DFT-r2SCAN gives Sr3Mg2In7 [R-3m] a ΔEf of -0.42 eV atom⁻¹.

DFT-r2SCAN gives TaNb3Zn8 [P3m1] an interband ε2 at 0.5 eV of 72, an interband ε2 at 0.75 eV of 45, an interband ε2 at 1 eV of 43, an interband ε2 at 1.25 eV of 43, an interband ε2 at 1.5 eV of 36 and an interband ε2 at 2 eV of 19.